Computed values

Calculations on Pnma La2TiO5(001) on Pnma MoO3(100) with r2SCAN+rVV10 yield a work of separation of 0.429 J/m², a shortest distance across of 2.49 Å and an interface dipole of -1.39 eV.
With r2SCAN+rVV10, we obtain for Fm-3m LiBr(110) on Immm Sr2PdO3(001) a work of separation of 0.672 J/m², a shortest distance across of 1.86 Å and an interface dipole of 3.04 eV.